First-principles data

## (110) Cd$_{2}$SeTe surface (No. 122), film 8.9 angstroms in thickness
r²SCAN+D3(BJ) results
remark: doubtful: it includes the strain energy of another functional's geometry
surface energy: 0.41 J/m²

## YNi4GaAl2 (R-3m), (11-20) surface, 10.0 Å film
HISS results
work function: 4.39 eV

## Zr4In2N (I41/amd), (001) surface, 13.8 Å film
DFT-LDA results
theoretical band gap: 0.00 eV

## Ba2SrCa (P4/mmm), Y substituting for Sr, 1 in 8
rMS-RPBEl results
remark: doubtful: it includes the strain energy of another functional's geometry
substitution energy: 0.72 eV

## indium aluminum arsenide (In$_{7}$AlAs$_{8}$) (No. 119), point defect Cd$_{\mathrm{In}}$ (site 2 of 2), substituted fraction x = 1/14
PET-OMAD-S+D3(BJ) (machine-learned potential) results
substitution energy: 0.71 eV

## La$_{2}$Ni$_{2}$Zn intermetallic (No. 71)
HSE06 hybrid DFT results
theoretical band gap: 0.00 eV

## strontium iridium indium antimonide (Sr$_{2}$Ir$_{4}$InSb$_{3}$) (No. 115), point defect Va$_{\mathrm{Sb}}$[0] (5-fold site), 40-site supercell
DFT-LDA results
density of states within about 0.4 eV of the Fermi level: 0.560 states/eV per atom

## PtAu$_{4}$Ag$_{4}$ intermetallic (No. 139), (110) facet, film 12.1 angstroms in thickness
SOGGA results
remark: doubtful: it includes the strain energy of another functional's geometry
surface energy: 1.24 J/m²

## GeSeTe (No. 12), ultrathin sheet, number of layers: 1
r²SCAN+D3(BJ) results
energy of formation: -0.03 eV per atom

## cesium manganese bismuth chloride (CsMnBiCl$_{6}$) (No. 149), point defect Va$_{\mathrm{Cl}}$[0], 27-site supercell
DFT (PBEsol) results
net spin moment of the cell: 14 μB
largest spin moment on one atom: 4.435 μB

## CSbTi$_{2}$ (No. 194)
r²SCAN-L results
density of states within about 0.2 eV of the Fermi level: 0.705 states/eV per atom

## NbCo$_{2}$Al$_{3}$ intermetallic (No. 123), (110) facet, film 4.0 angstroms in thickness
MS-PBEl results
density of states within about 0.2 eV of the Fermi level: 0.700 states/eV per atom

## silver tin chloride (AgSnCl$_{3}$) (No. 148)
HSE06 hybrid DFT results
theoretical band gap: 3.77 eV

## Li2CdSiSe2STe (Cm)
DFT (PBEsol) results
theoretical band gap: 1.59 eV

## NbSbSi (No. 129), point defect Bi$_{\mathrm{Sb}}$, substituted fraction x = 1/8
DFT (PBEsol) results
density of states within about 0.4 eV of the Fermi level: 0.230 states/eV per atom

## ScAu$_{2}$Zn intermetallic (No. 225)
r2SCAN meta-GGA results
lattice constant a: 6.526 Å
density: 12.05 g/cm³
mean distance to the nearest neighbour: 2.826 Å
shortest distance between two atoms: 2.826 Å

## BaPbUCoO6 (F-43m)
CHGNet 0.3.0 (machine-learned potential) results
volume: 14.6 Å³ per atom

## scandium germanide (ScGe$_{2}$) (No. 63), (100) facet, film 5.8 angstroms in thickness
optB86b-vdW results
density of states within about 0.2 eV of the Fermi level: 0.797 states/eV per atom

## orthorhombic O$_{3}$SrZr (No. 62), point defect S$_{\mathrm{O}}$ (site 2 of 2), substituted fraction x = 1/24
HSE06 hybrid DFT results
theoretical widest gap near the Fermi level: 4.604 eV
theoretical gap between filled and empty levels: 4.604 eV

## Al$_{6}$P$_{5}$Sb (No. 5)
HSE06 hybrid DFT results
remark: doubtful
hole mass (harmonic mean over directions): 0.338 m_e

## LaCoNi intermetallic (No. 187), point defect Au$_{\mathrm{Co}}$, substituted fraction x = 1/8
HSE06 hybrid DFT results
density of states within about 0.4 eV of the Fermi level: 0.407 states/eV per atom

## Ru3PtPd2Si3 (Pm), Ag substituting for Pt, 1 in 4
BEEF-vdW results
density of states within about 0.4 eV of the Fermi level: 0.708 states/eV per atom

## titanium manganese silicide (Ti$_{2}$Mn$_{3}$Si) (No. 194), point defect Va$_{\mathrm{Si}}$[0], supercell size: 36 atoms, reference: pure elements
r2SCAN meta-GGA results
defect formation energy: 3.73 eV

## Co$_{5}$Pd$_{3}$ intermetallic (No. 160)
PBEsol+DMFT results
largest lasting moment of a d shell in the paramagnet: 1.755 μB
largest instantaneous moment of a d shell: 1.942 μB